Compound  Symmetry  Case  Theory  Remark  Result
surface reaction W(CH₃)₆_ads → W(CH₃)₅_ads + CH₃_ads on tetragonal WSi₂(112), Si termination  -  -  optB88-vdW//rev-vdW-DF2  this method puts whole depositions too far uphill  ΔEr (each adsorbed species calculated separately) -1.77 eV
amorphous Al₂O₃ with 7.2 OH/nm²  -  reaction O-H* + Mo(PhEt)2 → O-Mo(PhEt)(PhEt·H)* (Mo(PhEt)2 = bis(ethylbenzene)molybdenum) at a full inhibitor layer of bis(dimethylamino)dimethylsilane (bound by SiMe2(NMe2)2 + H* → SiC4H12N* + C2H7N; 1.8 per nm²), less one molecule per cell,, 1.11 nm² cell, gas at 10 Pa  transition-state theory on r2SCAN+rVV10  not checked against measurements; an unconfirmed saddle; crowded by its periodic images; one patch of a glass that a learned potential made; the slab has a lower form; with estimated vibrations  Arrhenius activation energy Ea with the adsorbed state as initial state, T = 250 °C 1.61 eV; log10 A (s⁻¹), reaction from the adsorbed state, 250 °C 12.2; log10(k/s⁻¹) from the adsorbed state at 250 °C -3.3; log10(forward TOF / s⁻¹) at 250 °C, without the back reaction -5.8
methylated amorphous SiO₂ with 2.8 Si-CH₃/nm² and 1.4 OH/nm² (model of SiOCH)  -  reaction O-[C3H9Si]* + RuCpEt(CO)2 → O-Ru(C5H5)(CO)2* + [C3H9Si]Et (RuCpEt(CO)2 = dicarbonyl(cyclopentadienyl)(ethyl)ruthenium) at a full inhibitor layer of (dimethylamino)trimethylsilane (bound by SiMe3(NMe2) + H* → SiC3H9* + C2H7N; 0.7 per nm²), 1.45 nm² cell, gas at 10 Pa  transition-state theory on HSE06-D3(BJ)//r2SCAN+rVV10  not checked against measurements; a higher saddle may lie on the way; a spectator ligand has slipped on or left its metal; one patch of a glass that a learned potential made; the slab may have a lower form; with estimated vibrations  log10(k/s⁻¹) from the adsorbed state at 250 °C -23.5
gas-phase reaction [AlMe2(vinyl)]2 → 2 AlMe2(vinyl)  -  -  ωB97M(2)//PBE0-D3(BJ)  not checked against measurements  dissociation enthalpy at 298 K 110.3 kJ/mol
InGaZnO₄ (amorphous)  -  O atom (bonded to 4 In at 2.09 to 2.20 Å), defect-free, quenched sample 2  r2SCAN with semicore states  such values missed their lab check; a learned potential made the glass  ¹⁷O NMR quadrupolar coupling parameter C_Q -1.69 MHz
bare Ru(0001) surface  -  reaction Ru(PhEt)(Et-chd) → Ru(PhEt)* + Et-chd* (Ru(PhEt)(Et-chd) = (1-ethyl-1,4-cyclohexadiene)(ethylbenzene)ruthenium) at a full inhibitor layer of butanal (bound by butanal → C4H7O* + ½ H2; 3.8 per nm²), 1.57 nm² cell  r2SCAN+rVV10  not checked against measurements; a surface atom is drawn up, over an unknown barrier; from a constrained structure, not a true saddle; its electronic state is in doubt; the inhibitors move aside, over an unknown barrier  transition-state energy relative to the separated reactants 4.60 eV; activation barrier relative to the adsorbed state 5.52 eV; transition-state energy difference between the inhibited and uninhibited surfaces (inhibited − uninhibited, each at its best site) 6.71 eV
β-silicon nitride  P6₃/m  carbon interstitial, net spin 1 μB at charge -3 and 0 μB at charge -4, in a metastable form at charge -3  DFT-HSE06  one charge is never the lowest (negative U); the same atoms are lower as another defect; an unsure charge correction  (3-/4-) level relative to the valence band maximum 4.00 eV; (3-/4-) level's depth below the conduction band minimum 1.77 eV
P2 surface species on a NbSi₂(101̄2) slab with silicon termination  -  -  r2SCAN+rVV10//rev-vdW-DF2  the same calculation in rev-vdW-DF2 missed its lab check; the surface itself rearranges  formation energy relative to PH₃(g) and H₂(g) -2.76 eV
dimer-reconstructed Si(100)-(2×1) surface with each dimer atom capped by one H  -  etch step (*Ge)2(*GeH)SiF + HF(g) → (*Ge)(*GeH)SiF2 + *GeH (HF breaking the Si-Ge back bond; Ge in place of three of the site's Si neighbours), 1.18 nm² cell  rev-vdW-DF2//r2SCAN+rVV10  r2SCAN+rVV10 missed its lab check on barriers  Ea from the adsorbed state 1.42 eV; transition-state energy relative to the separated reactants 1.09 eV; reverse barrier 1.72 eV
monoclinic HfO2  P21/c  interstitial F, charge -1, C1 symmetry, atom: the defect's F, with 3 Hf and 6 O as neighbours  RPBE at r2SCAN's lattice  -  Einstein frequency along the stiffest axis (all other atoms fixed) 469 cm⁻¹
surface reaction CHCHCHCCHCO(ads) + O(ads) → CCHCHCCHCO(ads) + OH(ads) on Ir(111)  -  -  harmonic transition-state theory on RPBE//rev-vdW-DF2  -  log10 k_fwd (s⁻¹ per site, unit coverages) at 200 °C -1.1; log10 k_fwd (s⁻¹ per site, unit coverages) at 300 °C 1.5; log10 k_fwd (s⁻¹ per site, unit coverages) at 400 °C 3.4; common logarithm of the rate constant of the back reaction in s⁻¹ per site, at 300 °C and unit coverages 1.1
Mo(PF₂)(PF₃)(ads) → Mo(PF₃)(ads) + PF₂(ads) on Mo(110)  -  -  rev-vdW-DF2  -  Mo-P bond length in the transition state (breaking bond) 2.75 Å; absolute value of the transition-state imaginary frequency, frozen slab 117 cm⁻¹; Bader charge on the adsorbate in the transition state (net) -0.93 e; zero-point vibrational energy correction to the forward reaction barrier -0.02 eV
isolated neutral Mo–Os diatomic system  -  lowest electronic state found, relative to the separate atoms  scalar-relativistic PBE0  not checked against measurements  interaction energy at a separation of 0.35 Å 10654.3 eV; interaction energy at a separation of 0.4 Å 7304.5 eV; interaction energy at a separation of 0.45 Å 5094.6 eV; interaction energy at a separation of 0.5 Å 3593.9 eV; interaction energy at a separation of 0.6 Å 1922.2 eV; interaction energy at a separation of 0.7 Å 1102.0 eV
monoclinic zirconium dioxide  P2₁/c  magnesium incorporated on the zirconium sublattice, in its lowest form at each charge  DD-r2SCAN  not checked against measurements  defect relaxation volume in charge state -2 at EF = E_VBM 2.4 Å3; relaxation volume for q = -2, EF at the CBM 1.8 Å3; gradient of formation energy against tensile biaxial strain, (001) plane, charge -2, p-type limit (EF at VBM) -51 meV/%; first derivative of the defect formation energy with respect to tensile strain, [100] uniaxial stress, q = -2, Fermi level pinned at the top of the valence band -87 meV/%
fcc Al Σ7 (321)[1̄11] symmetrical tilt boundary containing Pb  -  substituting for Al 1.2 Å from the boundary plane, one solute atom per 1.19 nm²  DFT-r2SCAN  this method missed its lab check  E_seg relative to a substitutional site in bulk Al (negative if bound) -1.00 eV
Ta on Mo's site in free-standing monolayer MoS2 (2H) under 4% biaxial tension  -  -  dielectric-dependent range-separated hybrid r2SCAN  a charge is only barely stable  maximum stable defect charge q_max 1 e; minimum stable defect charge q_min -1 e
beta-gallium(III) oxide  C2/m  sulfur interstitial, in the lowest form on its migration path  DFT-HSE06  a rival form or path lies close; not checked against measurements  V_rel (q = 0) 19.9 Å3
polar orthorhombic (Pca21) Hf0.5Zr0.5O2 with Y on 12.5% of the cation sites and W on 6.25% of the cation sites  -  stress-free, one quasi-random Hf13Zr13Y4W2O64 cell, single domain, axis 1 the long one and 3 along the polarization as counted from fluorite  DFT-PBEsol  not checked against measurements  stress-form piezoelectric constant (e33) -1.65 C m⁻²; stress-form piezoelectric constant (e31) -1.96 C m⁻²; stress-form piezoelectric constant (e32) -1.66 C m⁻²; stress-form piezoelectric constant (e15) -0.29 C m⁻²; stress-form piezoelectric constant (e24) 0.67 C m⁻²
gas-phase dissociation Zn(tBu) → Zn + tBu  -  -  B2GP-PLYP-D3(BJ)//ωB97X-D3(BJ)  not checked against measurements  D_0 0.27 eV